Ga2AlBP4 in P3m1
functional: r2SCAN
remark: doubtful: it includes the strain energy of another functional's geometry
ΔHf: -0.4 eV per atom

Al2B2N3P in Cm
functional: PET-OMat-S (machine-learned potential)
ΔHf: -0.6 eV per atom

LiPd4AgAl2 in R-3m
functional: PET-OMat-S (machine-learned potential)
ΔHf: -0.7 eV per atom

TlScF4 in P4/mmm
functional: PBEsol
ΔHf: -3.2 eV per atom